First-principles data

Formula & System & Theory & Remark & Result \\
\hline
Li and Si co-doped wurtzite GaN (12.5% and 25% of cation sites, respectively) & no applied stress, one quasirandom Ga30Si12Li6N48 supercell, lowest-energy route found for polarity inversion of 48 f.u., path unconstrained & r2SCAN+rVV10 & not checked against measurements & switching barrier 100.1 meV per formula unit \\
w-GaN with 2.08% P on the anion sublattice & stress-free conditions, Ga48PN47 computational cell, 48 formula units reversing polarization by the lowest-barrier unconstrained path located & HSE06 on r2SCAN+rVV10 geometries & not checked against measurements & switching barrier 106.5 meV per formula unit \\
Zn and Ge co-doped wurtzite GaN (8.33% and 8.33% of cation sites, respectively) & no applied stress, one quasirandom Ga40Zn4Ge4N48 supercell, lowest-energy route found for polarity inversion of 48 f.u., path unconstrained & HSE06 on r2SCAN+rVV10 geometries & not checked against measurements & switching barrier 104.2 meV per formula unit \\
polar orthorhombic (Pca21) Hf0.5Zr0.5O2 with Lu on 6.25% of the cation sites and compensating vacancies on 1.56% of the O sites & (001) film at 0% biaxial strain, one quasi-random Hf15Zr15Lu2O63 cell, uniform polarization reversal through the tetragonal structure & DFT (LDA) & not checked against measurements & switching barrier 41.9 meV per formula unit; energy of the reversed state relative to the start, with the dopants left in place 9.8 meV per formula unit; spontaneous polarization (half the charge switched along c) 51.9 μC/cm² \\
polar Pca2₁ phase of ZrO2 with 12.5 cat.% Ti & (111)-oriented film at -2% epitaxial strain, biaxial, one Zr28Ti4O64 special quasirandom structure, uniform switching through the Pbcm phase, oxygen ions passing through the cation planes & DFT (LDA) & not checked against measurements & switching barrier 83.7 meV per formula unit; energy of the reversed state relative to the start, with the dopants left in place -3.5 meV per formula unit; spontaneous polarization (half the charge switched along c) 64.6 μC/cm² \\
Sr and Zr co-doped wurtzite GaN (12.5% and 12.5% of cation sites, respectively) & stress-free, single Ga36Sr6Zr6N48 special quasirandom structure, collective polarization reversal through the hexagonal-BN-like intermediate & HSE06 on r2SCAN+rVV10 geometries & not checked against measurements & switching barrier 330.4 meV per formula unit \\
vacancy-compensated Gd-doped Pca2₁ Hf0.5Zr0.5O2, Gd on 12.5% of cation sites and vacancies on 3.12% of O sites & (001) film, in-plane biaxial strain 0%, a single quasi-random Hf14Zr14Gd4O62 configuration, best (lowest) unconstrained path found for reversing P in 32 f.u. & DFT-PBEsol & not checked against measurements & switching barrier 62.2 meV per formula unit \\
layer-ordered wurtzite AlN with all dopants in every second basal plane (Mg on 25% and Hf on 25% of all cation sites) & stress-free conditions, Al24Mg12Hf12N48 computational cell, 48 formula units reversing polarization by the lowest-barrier unconstrained path located & r2SCAN+rVV10 & not checked against measurements & switching barrier 37.4 meV per formula unit \\
polar Pca2₁ phase of Hf0.5Zr0.5O2 with 12.5 cat.% Ti & (001)-oriented film at -2% epitaxial strain, biaxial, one Hf14Zr14Ti4O64 special quasirandom structure, uniform switching through the Pbcm phase, oxygen ions passing through the cation planes & DFT-PBEsol & not checked against measurements & switching barrier 103.5 meV per formula unit; energy of the reversed state relative to the start, with the dopants left in place 0.3 meV per formula unit; spontaneous polarization (half the charge switched along c) 65.1 μC/cm² \\
wurtzite AlN with Ga on 8.33% of the cation sites and La on 8.33% of the cation sites & stress-free, one quasi-random Al40Ga4La4N48 cell, uniform polarization reversal through the layered hexagonal structure & HSE06 on r2SCAN+rVV10 geometries & not checked against measurements & switching barrier 296.4 meV per formula unit \\
vacancy-compensated Y-doped Pca2₁ HfO2, Y on 6.25% of cation sites and vacancies on 1.56% of O sites & (111) film, in-plane biaxial strain -1%, a single quasi-random Hf30Y2O63 configuration, best (lowest) unconstrained path found for reversing P in 32 f.u. & DFT-PBEsol & not checked against measurements & switching barrier 33.1 meV per formula unit \\
polar orthorhombic (Pca21) HfO2 with La on 6.25% of the cation sites and Ta on 6.25% of the cation sites & (001) epitaxial film, biaxial strain of -2%, alloy modelled by one Hf28La2Ta2O64 SQS, spatially uniform switching via a tetragonal structure & DFT (r2SCAN) & not checked against measurements & switching barrier 66.2 meV per formula unit; energy of the reversed state relative to the start, with the dopants left in place -6.9 meV per formula unit; spontaneous polarization (half the charge switched along c) 55.9 μC/cm² \\
vacancy-compensated Gd-doped Pca2₁ HfO2, Gd on 12.5% of cation sites and vacancies on 3.12% of O sites & (111)-oriented film at +2% epitaxial strain, biaxial, one Hf28Gd4O62 special quasirandom structure, uniform switching through the Pbcm phase, oxygen ions passing through the cation planes & HSE06 on r2SCAN+rVV10 geometries & not checked against measurements & switching barrier 214.0 meV per formula unit \\
Ca and Hf co-doped wurtzite Al0.67Sc0.33N (4.17% and 4.17% of cation sites, respectively) & stress-free, single Al28Sc16Hf2Ca2N48 special quasirandom structure, collective polarization reversal through the hexagonal-BN-like intermediate & r2SCAN+rVV10 & not checked against measurements & switching barrier 64.7 meV per formula unit; energy of the reversed state relative to the start, with the dopants left in place 12.7 meV per formula unit; spontaneous polarization (half the charge switched along c) 103.3 μC/cm² \\
polar orthorhombic (Pca21) HfO2 with Ag on 6.25% of the cation sites and compensating vacancies on 4.69% of the O sites & stress-free, one quasi-random Hf30Ag2O61 cell, uniform polarization reversal through the tetragonal structure & HSE06 on r2SCAN+rVV10 geometries & not checked against measurements; the tetragonal structure is no minimum here, so the path may pass by others & switching barrier 26.7 meV per formula unit \\
polar orthorhombic (Pca21) Hf0.5Zr0.5O2 with Sr on 6.25% of the cation sites and compensating vacancies on 3.12% of the O sites & (111) film at -2% biaxial strain, one quasi-random Hf15Zr15Sr2O62 cell, lowest unconstrained path found for polarization reversal in 32 formula units & r2SCAN+rVV10 & not checked against measurements; the path passes a structure below both polar states & switching barrier 20.2 meV per formula unit \\
wurtzite AlN with Si on 8.33% of the cation sites and C on 8.33% of the anion sites & stress-free, single Al44Si4C4N44 special quasirandom structure, collective polarization reversal through the hexagonal-BN-like intermediate & DFT (LDA) & not checked against measurements & switching barrier 235.6 meV per formula unit; energy of the reversed state relative to the start, with the dopants left in place 16.2 meV per formula unit; spontaneous polarization (half the charge switched along c) 139.4 μC/cm² \\
polar orthorhombic (Pca21) HfO2 with Y on 3.12% of the cation sites and P on 3.12% of the cation sites & fully relaxed, one Hf30YPO64 SQS, uniform shift-across (SA) switching path through Pbcm, O passing through the cation planes & r2SCAN+rVV10 & not checked against measurements & switching barrier 172.6 meV per formula unit; energy of the reversed state relative to the start, with the dopants left in place 4.0 meV per formula unit; spontaneous polarization (half the charge switched along c) 74.3 μC/cm² \\
Li and Nb co-doped wurtzite GaN (4.17% and 4.17% of cation sites, respectively) & no applied stress, one quasirandom Ga44Li2Nb2N48 supercell, lowest-energy route found for polarity inversion of 48 f.u., path unconstrained & DFT-PBEsol & not checked against measurements & switching barrier 104.6 meV per formula unit \\
Sr and Si co-doped wurtzite GaN (25% and 25% of cation sites, respectively) & stress-free, single Ga24Sr12Si12N48 special quasirandom structure, collective polarization reversal through the hexagonal-BN-like intermediate & DFT (r2SCAN) & not checked against measurements & switching barrier 359.8 meV per formula unit; energy of the reversed state relative to the start, with the dopants left in place 20.6 meV per formula unit; spontaneous polarization (half the charge switched along c) 119.3 μC/cm² \\
polar orthorhombic (Pca21) ZrO2 with Mg on 3.12% of the cation sites and W on 3.12% of the cation sites & no applied stress, one quasirandom Zr30MgWO64 supercell, lowest-energy route found for polarity inversion of 32 f.u., path unconstrained & DFT-PBEsol & not checked against measurements & switching barrier 23.4 meV per formula unit \\
wurtzite AlN with Ca on 2.08% of the cation sites and O on 2.08% of the anion sites & no applied stress, one quasirandom Al47CaN47O supercell, lowest-energy route found for polarity inversion of 48 f.u., path unconstrained & r2SCAN+rVV10 & not checked against measurements & switching barrier 86.2 meV per formula unit \\
silicon-doped wurtzite Al0.75Sc0.25N (6.25% of the cation sites) with 2.08% compensating cation vacancies & (0001) thin film, in-plane biaxial strain +2%, one Al32Sc12Si3N48 quasirandom supercell, homogeneous ferroelectric switching along the path through the planar h-BN-like configuration & r2SCAN+rVV10 & not checked against measurements & switching barrier 171.2 meV per formula unit; energy of the reversed state relative to the start, with the dopants left in place 0.5 meV per formula unit; spontaneous polarization (half the charge switched along c) 104.9 μC/cm² \\
vacancy-compensated Sc-doped Pca2₁ HfO2, Sc on 6.25% of cation sites and vacancies on 1.56% of O sites & (001)-oriented film at +2% epitaxial strain, biaxial, one Hf30Sc2O63 special quasirandom structure, uniform switching through the Pbcm phase, oxygen ions passing through the cation planes & r2SCAN+rVV10 & not checked against measurements & switching barrier 168.4 meV per formula unit; energy of the reversed state relative to the start, with the dopants left in place 2.2 meV per formula unit; spontaneous polarization (half the charge switched along c) 69.9 μC/cm² \\